DFT results

At the r2SCAN+SOC level, a P substitutional on Ge (P(Ge)) in SnGe in P-3m1, #164 (site fraction 1/18) shows a density of electronic states g(E) within roughly 0.4 eV on either side of the Fermi level of 0.222 states/eV per atom.
According to r2SCAN, a neutral Co-on-Mn antisite (Co(Mn)) in MnCoSb6 in C2/m, #12 (32-atom supercell) has a density of electronic states g(E) within roughly 0.4 eV on either side of the Fermi level of 0.271 states/eV per atom, a spin polarization P close to the Fermi level of -71.71 %, a total spin moment m_s of the cell of 6.003 Bohr magnetons and a maximum local spin moment of 2.724 Bohr magnetons.
According to HSE06@PBE, the (11-20) surface of AlInO3 in R3c (7.7 Å film) has an ionization energy of 7.77 eV.
At the PBE level, a Fe substitutional on Co (Fe(Co)) in delafossite PtCoO2 ((0001) biaxial strain ε_∥ = -2.25% (ordered-cell indexing), 25% Fe) shows a lattice parameter along the a axis of 2.788 Å, a c lattice constant of 18.18 Å, an average distance from the dopant site to its 6 nearest neighbors of 1.899 Å and a relative change in mean atomic volume of 0.385 %.